When TiZrPbSrO6 [Pmm2] (+3% uniaxial strain along [001]) is calculated with DFT (LDA), the computed electronic band gap is 2.35 eV.
When NiAs-type BaO [P63/mmc] (-2.4% uniaxial strain along [1-100]) is calculated with DFT-PBEsol, the avg. transverse strain ε_T is 0.810 %.
When WRu3O8 [Pmmm] (+0.5% biaxial strain in the (001) plane) is calculated with DFT (LDA), the density of electronic states g(E) within roughly 0.4 eV on either side of the Fermi level is 0.704 states/eV per atom, the strain-induced change in total energy is 1.090 meV atom⁻¹ and the direction-averaged in-plane stress σ_ip (positive for tension) is 3.321 GPa.
When unstrained CuGaSe2 (chalcopyrite, I-42d) is measured, the band gap is 1.68 eV (300 K). When chalcopyrite CuGaSe2 [I-42d] (+1.6% biaxial strain in the (001) plane) is calculated with GLLB-SC, the computed minimum vertical band gap is 0.926 eV.